With DFT-PBE, we obtain for niobium tetratelluride in P4/mcc an E_form of -0.31 eV/atom.